- single W adatom on a 1-ML pseudomorphic Pd overlayer on Cu(100): RPBE (remark: not checked against measurements; the search for paths was incomplete; a lower route may have been missed; the adatom is metastable, as it's lower once it enters or rearranges the surface; the adatom is partly embedded, or the surface buckles under it; probably depends on the cell's size; the added element's arrangement is assumed) adatom migration barrier for hopping in the most favorable direction 0.464 eV
- isolated H adatom on the bare MgO(100) surface: r2SCAN+rVV10 (remark: this method missed its lab check on barriers) adatom migration barrier for hopping in the most favorable direction 0.322 eV
- a single Al adatom on Al(111) with Zr in a quarter of its top layer: r2SCAN+rVV10 (remark: not checked against measurements; the added element's arrangement is assumed) adatom migration barrier for hopping in the most favorable direction 0.216 eV
- a single Al adatom on W(110) under 3% of biaxial compression: DFT (PBEsol) (remark: not checked against measurements) adatom migration barrier for hopping in the most favorable direction 0.522 eV
- individual silver atom adsorbed on the (111) surface of rhodium under an equibiaxial compressive strain of 1.5%: RPBE (remark: not checked against measurements) adatom migration barrier for hopping in the most favorable direction 0.063 eV
- single Pd atom adsorbed on the pristine β-Si3N4(0001) surface: DFT (PBEsol) (remark: the same calculation in r2SCAN+rVV10 missed its lab check on barriers; the surface is metastable, as it has a lower form) adatom migration barrier for hopping in the most favorable direction 2.266 eV
- atomic Cl on a single SnS2 sheet (1T polytype, isolated adatom): rev-vdW-DF2 (remark: the same calculation in r2SCAN+rVV10 missed its lab check on barriers) adatom migration barrier for hopping in the most favorable direction 0.320 eV
- individual manganese atom adsorbed on the (111) surface of platinum under an equibiaxial compressive strain of 1.5%: RPBE (remark: not checked against measurements) adatom migration barrier for hopping in the most favorable direction 0.137 eV
- isolated Si adatom on the bare InAs(110) surface: HSE06//r2SCAN+rVV10 (remark: the same calculation in r2SCAN+rVV10 missed its lab check on barriers; the adatom is metastable, as it's lower once it enters or rearranges the surface) adatom migration barrier for hopping in the most favorable direction 0.592 eV, ΔE_hop, second easiest direction 1.070 eV